First-principles data

| formula | symmetry | case | method | result |
|---|---|---|---|---|
| tetragonal Ti$_{4}$CoCu$_{3}$ | I4mm | -0.8% biaxial strain in the (001) plane | EAM (force field) | energy relative to the unstrained cell 0.395 meV/atom; mean in-plane stress, positive in tension -0.537 GPa |
| tetragonal Ni$_{3}$Ga | I4/mmm | - | r2SCAN | density of states within about 0.2 eV of the Fermi level 1.304 states/eV per atom; mean Fermi velocity 1.822 10⁵ m/s; shear modulus (Hill average) 69.91 GPa; Young's modulus (Hill average) 188.4 GPa; elastic constant C11 281.3 GPa; elastic constant C12 139.7 GPa |